First-principles data

reconstructed amorphous SiO₂ with free OH, plus 0.7 HCl per nm², recoil ejection of Cl from the surface, PKA: Cl with 1 Cl–Si bond to the surface, depth from topmost atom: 0.33 Å, direction: outward normal, cell: 1.45 nm², temperature: 0 K by r2SCAN+rVV10 on r2SCAN geometries (remark: not checked against measurements; a learned potential made the glass) → E_removal (neutral Cl to infinite separation, unrelaxed) 5.12 eV
initially bare TiN(100) surface with N replaced by 2 O (1.4 per nm²), recoil ejection of TiO from the surface, whole-group outward normal kick of TiO (shared ligands counted), surface bonds 4 Ti-N + 4 O-Ti, Ti depth 2.24 Å below the highest atom, 0.71 nm² cell at 0 K by PBEsol on r2SCAN geometries (remark: not checked against measurements) → ΔE for removal of neutral TiO to infinity (all atoms frozen) 13.86 eV
hydroxylated monoclinic HfO2(001), with 7.6 bridging OH per nm², then modified (OH replaced by Cl: 1.9 per nm²), recoil ejection of HfCl from the surface, whole HfCl group kicked along the outward surface normal, 5 Hf–O bonds to the surface, group's Hf atom 2.25 Å below the topmost atom, 1.06 nm² cell, 0 K by PBEsol on r2SCAN geometries (remark: not checked against measurements) → ΔE for removal of neutral HfCl to infinity (all atoms frozen) 20.48 eV
clean Si(100)-p(2×2) (buckled dimers) + 6.8 HBr/nm², recoil ejection of SiBr3(SiH) from the surface, recoil group: whole SiBr₃(SiH), direction: outward normal, Si-Si bonds to surface: 2, depth of group's Si below highest atom: 3.10 Å, cell: 1.18 nm², temperature: 0 K by r2SCAN+rVV10 on r2SCAN geometries (remark: the same calculation in r2SCAN missed its lab check on differences between elements' cohesive energies) → ΔE for removal of neutral SiBr₃(SiH) to infinity (all atoms frozen) 5.10 eV
(110) surface of tungsten, initially bare, with 14.2 fluorine atoms added per square nanometer, recoil ejection of F from the surface, outermost surface F, 2-fold coordinated to W, kicked straight out along the normal, lateral cell area 0.85 nm², 0 K by PBEsol on r2SCAN geometries (remark: the same calculation in r2SCAN missed its lab check on differences between elements' cohesive energies) → E_removal (neutral F to infinite separation, unrelaxed) 5.59 eV
clean (100)-oriented molybdenum surface, recoil ejection of Mo from the surface, θ_kick = 25° (outward normal = 0°), random open azimuth, outermost Mo held to the surface by 9 Mo-Mo bonds, 0.79 nm² lateral cell, 0 K by RPBE on r2SCAN geometries (remark: the same calculation in r2SCAN missed its lab check on differences between elements' cohesive energies) → E_removal (neutral Mo to infinite separation, unrelaxed) 6.24 eV
TaC(100) surface without adsorbates, recoil ejection of Ta from the surface, 0.79 nm² slab at 0 K, Ta launched along the outward normal from 0.18 Å below the top atom, 5 bonds to substrate C by RPBE on r2SCAN geometries (remark: not checked against measurements) → E_removal (neutral Ta to infinite separation, unrelaxed) 12.04 eV
initially bare Cu(111), then modified (added S: 9.1 per nm²), recoil ejection of S from the surface, kick along the outward normal to the S atom, which has 3 S-Cu bonds to the surface and is outermost, 0.66 nm² cell at 0 K by RPBE on r2SCAN geometries (remark: the same calculation in r2SCAN missed its lab check on differences between elements' cohesive energies) → E_removal (neutral S to infinite separation, unrelaxed) 5.32 eV
fluorinated MgO(111), with 13.1 bridging F per nm², recoil ejection of Mg from the surface, out-of-plane outward kick to Mg, surface bonds 3 Mg-O and 3 Mg-F, 0.96 Å below the highest atom, 0.91 nm² cell, T 0 K by HSE06 on r2SCAN geometries (remark: not checked against measurements) → E_removal (neutral Mg to infinite separation, unrelaxed) 12.83 eV
rearranged form of amorphous Al2O3 with OH, then modified (added HCl: 3.6 per nm²), recoil ejection of AlCl(OH2) from the surface, kick along the outward normal to the group AlCl(OH2) as a whole, which has 3 Al-O bonds to the surface and whose Al lies 1.47 Å below the highest atom, 1.11 nm² cell at 0 K by RPBE on r2SCAN geometries (remark: not checked against measurements; a learned potential made the glass) → ΔE for removal of neutral AlCl(OH₂) to infinity (all atoms frozen) 10.00 eV
monolayer of MoS2, then modified (S replaced by O: 2.9 per nm²), recoil ejection of MoO2 from the surface, kick along the outward normal to the group MoO2 as a whole with ligands that it shared with its neighbours, which has 4 Mo-S and 4 O-Mo bonds to the surface and whose Mo lies 1.66 Å below the highest atom, 1.40 nm² cell at 0 K by RPBE on r2SCAN geometries (remark: not checked against measurements) → ΔE for removal of neutral MoO₂ to infinity (all atoms frozen) 14.63 eV
AlN(101̄0) surface without adsorbates, recoil ejection of Al from the surface, kicked atom Al (3 Al-N bonds to the surface, height 0.21 Å below the highest atom), launched at 25° to the outward surface normal, azimuth random among open directions, cell area 0.93 nm², 0 K by HSE06 on r2SCAN geometries (remark: not checked against measurements) → E_removal (neutral Al to infinite separation, unrelaxed) 11.79 eV